HfO₂(001) (monoclinic, fluorinated, bridging F: 7.6 nm⁻²), C atom (in C4F5; bonded to 2 C, and to O of the surface) of reacted hexafluorobutadiene (split into C4F5 (on Hf and O) and F (on Hf)), 0.95 nm⁻² coverage
functional: PBEsol ΔSCF on r2SCAN+rVV10 geometries
remark: not checked against measurements; one of several forms of this termination; the surface is metastable, as it has a lower form; other products may be lower
core-level C 1s binding-energy shift relative to C bonded to 2 C and F in gaseous C₄F₆: -1.43 eV

hydroxylated alpha-phase Al₂O₃ (0001) with 15.3 × 10¹⁴ bridging OH groups per cm², C atom (in C8H17Cu2N2; bonded to 2 N and C) of the adsorbed product of the step O-H* + [Cu(iPr-amd)]2 → O-Cu2(iPr-amd)* + HiPr-amd (iPr-amd = N,N'-diisopropylacetamidinato), 0.73 nm⁻² coverage
functional: HSE06 ΔSCF on r2SCAN+rVV10 geometries
remark: not checked against measurements; the product may have lower forms; less sure, as electrons probably drifted into a level that the hole pulls down
core-level C 1s binding-energy shift (relative to C bonded to 2 N and C in gaseous [Cu(iPr-amd)]2): -0.59 eV

hydroxylated m-ZrO₂(-111) slab with 4.5 bridge-bonded OH per nm² of surface, C atom (bonded to 3 H and C; one of 3 alike) of intact adsorbed NEt3, 0.75 nm⁻² coverage
functional: r2SCAN ΔSCF on r2SCAN+rVV10 geometries
remark: not checked against measurements
core-level C 1s binding-energy shift (relative to C bonded to 3 H and C in gaseous NEt3): -0.36 eV
initial-state part of the C 1s shift (relative to C bonded to 3 H and C in gaseous NEt3): 0.62 eV
final-state (screening) part of the C 1s shift (relative to C bonded to 3 H and C in gaseous NEt3): -0.98 eV

non-crystalline SiO₂ carrying 4.1 Si-CH₃ terminations per nm² of surface, C atom (in C11H20O2; bonded to 3 H and C; one of 6 alike) of reacted 2,2,6,6-tetramethyl-3,5-heptanedione (enol) (turned into C12H23O2 (with CH3 from the slab, on Si)), 0.34 nm⁻² coverage
functional: r2SCAN ΔSCF on r2SCAN+rVV10 geometries
remark: not checked against measurements; one small patch, and a learned potential made the glass; other products may be lower
core-level C 1s binding-energy shift (relative to C bonded to 3 H and C in gaseous Hthd, a mean over 6 such atoms): -1.08 eV
initial-state part of the C 1s shift (relative to C bonded to 3 H and C in gaseous Hthd, a mean over 6 such atoms): -0.40 eV
final-state (screening) part of the C 1s shift (relative to C bonded to 3 H and C in gaseous Hthd, a mean over 6 such atoms): -0.68 eV

(0001) face of beta-Si₃N₄ bearing 6.0 NH₂ and 6.0 NH species per square nanometre, C atom (in a molecule with no bond to the surface; bonded to O and 3 C; C-O 1.42 Å, C-C 1.53 Å) of intact adsorbed Hf(OtBu)4, 0.67 nm⁻² coverage
functional: PBEsol ΔSCF on r2SCAN+rVV10 geometries
remark: not checked against measurements
core-level C 1s binding-energy shift (relative to C bonded to O and 3 C in gaseous Hf(OtBu)4): -0.12 eV

Si(100)-p(2×2) (clean, buckled dimers), C atom (in C8H21N2Si; bonded to 3 H and C; one of 6 alike) of reacted SiH2(NHtBu)2 (split into C8H21N2Si (on Si) and H (on Si)), 0.42 nm⁻² coverage
functional: r2SCAN ΔSCF on r2SCAN+rVV10 geometries
remark: not checked against measurements; other products may be lower
core-level C 1s binding-energy shift (relative to C bonded to 3 H and C in gaseous SiH2(NHtBu)2): -0.18 eV
initial-state part of the C 1s shift (relative to C bonded to 3 H and C in gaseous SiH2(NHtBu)2): 1.32 eV
final-state (screening) part of the C 1s shift (relative to C bonded to 3 H and C in gaseous SiH2(NHtBu)2): -1.50 eV

SiO₂ on the (0001) and (000-1) surfaces of 4H-SiC, C atom (bonded to 1 H at 1.08 Å and 3 Si at 1.89 to 2.13 Å; 3.1 Å from the defect's centre; 0.5 Å into the amorphous SiO2 from the interface at the Si face (0001) of 4H-SiC) at interstitial H (charge -1; 0.6 Å into the amorphous SiO2 from the interface at the Si face (0001) of 4H-SiC) in a stack
functional: HSE06 ΔSCF
remark: atoms' shifts narrowly missed their lab check; one small model of the interface; atoms move off their sites; includes this model's interface dipole
C 1s core-level shift (CLS) referenced to the average binding energy inside the 4H-SiC with the defect absent: -1.42 eV

bare β-Ga₂O₃ (010) surface, C atom (bonded to 3 H and C) of intact adsorbed EtOH, 0.73 nm⁻² coverage
functional: r2SCAN ΔSCF on r2SCAN+rVV10 geometries
remark: not checked against measurements; the surface is metastable, as it has a lower form
carbon 1s core-level binding-energy shift relative to C bonded to 3 H and C in ethanol vapour: 0.12 eV
initial-state part of the C 1s shift (relative to C bonded to 3 H and C in gaseous EtOH): 1.41 eV
final-state (screening) part of the C 1s shift (relative to C bonded to 3 H and C in gaseous EtOH): -1.29 eV

Si₀.₅Ge₀.₅(100) with every Si–Ge dimer saturated by OH (on Si) and H (on Ge), adjacent dimers in a row oppositely oriented, C atom (in C2H4; bonded to 2 H and C, and to Ge of the surface) of reacted C2H4 (inserted into a surface Ge-Si bond), 0.82 nm⁻² coverage
functional: PBEsol ΔSCF on r2SCAN+rVV10 geometries
remark: not checked against measurements; one random arrangement of the alloy; other products may be lower
BE(C 1s) − BE(C 1s, C bonded to 2 H and C in C₂H₄ gas): -2.33 eV